PdFeLaSi₂ in No. 119; r²SCAN; total magnetic moment per atom 0.00 μ_B/atom